ωB97M-V//r2SCAN+rVV10 predicts that the etch step (*O)SiF3 + HF(g) + iPrOH(g) → *OH + CH3(CH(CH3)(OH))(g) + SiF4(g) (HF breaking the last Si-O back bond, with iPrOH as the proton's relay; once the site has reacted with 1 HF) on hydroxylated low-quartz SiO2(0001) with 9.7 geminal Si-OH per nm² (surface area of 1.44 nm² per cell) (remark: not checked against measurements) has a ΔEco-ads of the two molecules prior to reaction (negative means binding) of -1.34 eV, an energy of the separated products relative to the separated reactants of -0.17 eV, a ΔE_rxn (separated reactants → adsorbed products, before desorption) of -0.83 eV and a total desorption energy of both gaseous products of 0.66 eV.
rev-vdW-DF2//r2SCAN+rVV10 gives the etch step (*N)HfF3 + HF(g) + H2O(g) → *NH + HfF4(g) + H2O(g) (HF breaking the last Hf-N back bond, with H2O as the proton's relay; once the site has reacted with 2 HF; Hf in place of the reacting Si atom; the site also has a dative bond to *NH2) on (0001)-oriented β-Si3N4 covered by NH2 and NH species at respective areal densities of 6.0 and 6.0 per nm² (simulation cell of 1.50 nm²) (remark: not checked against measurements) a pre-reaction coadsorption energy of the two molecules (negative values indicate binding) of -1.45 eV, an E_rxn (non-interacting products minus non-interacting reactants) of 0.33 eV, a ΔE (separated reactants → adsorbed products) of -1.92 eV and a total desorption energy of the two gaseous products of 2.25 eV.